r2SCAN on HSE06 geometries run on tetragonal SrTiO3 in I4/mcm, Ir on Ti's site, charge +1, spin 1, about C1 symmetry, nucleus: Ti with 6 O at 1.86 to 2.11 Å, 3.99 Å from the atom with the most spin, mean of 2 alike (remark: not checked against measurements; some of the distortion may be the host's own) finished: e²qQ/h of ⁴⁷Ti = 17.8 MHz
HSE06 hybrid DFT run on rutile titanium dioxide in P4_2/mnm, tetragonal, Os_Ti defect, charge +2, spin 1, about C2h symmetry, nucleus: Ti with 6 O at 1.90 to 2.10 Å, 3.65 Å from the atom with the most spin, mean of 2 alike (remark: not checked against measurements; the sign means little, as η is near 1) finished: e²qQ/h of ⁴⁷Ti = -23.4 MHz, EFG asymmetry parameter η = 0.92
HSE06 hybrid DFT run on wurtzite aluminum nitride in P6_3mc, hexagonal, Hf_Al-Ti_Al pair, charge -1, spin 3/2, about C1 symmetry, nucleus: Ti with 4 N at 2.07 to 2.18 Å, part of the defect and with the most spin (remark: not checked against measurements; the ground state is unsure) finished: e²qQ/h of ⁴⁷Ti = -22.4 MHz, EFG asymmetry parameter η = 0.87
r2SCAN on HSE06 geometries run on HfO2 (hafnium oxide) in Pca2_1, orthorhombic, Ti_Hf-O_i pair, charge -1, spin 1/2, about C1 symmetry, nucleus: Ti with 7 O at 1.86 to 2.44 Å, part of the defect, 2.96 Å from the atom with the most spin (remark: not checked against measurements; this charge is never the stable one; the electron may be partly the host's own) finished: e²qQ/h of ⁴⁷Ti = 40.3 MHz